Simulation summary

crystal  symmetry  theory  remark  formation enthalpy [eV atom⁻¹]
ordered SnS$_{1.5}$Se$_{0.5}$  P$\bar{1}$  PBEsol+D3  doubtful: it includes the strain energy of another functional's geometry  -0.48
Ca1 In1 N1 O1  Pca2$_{1}$  DFT-HSE06  -  -1.35
Ag1 Al4 Co3  P3m1  DFT-HSE06  doubtful: it includes the strain energy of another functional's geometry  -0.05
Al2 Co1 Rh1  Fm$\bar{3}$m  DFT (LDA)  -  -0.85